First-principles data

Compound & Space group & Functional & Remark & Formation enthalpy [eV per atom] & expt. \\
\hline
ruthenium monosilicide (RuSi) & Pnma & DFT-HSE06 & doubtful: it includes the strain energy of another functional's geometry & -0.72 & RuSi (phase not stated): formation enthalpy = -67 kJ/mol (298 K) \\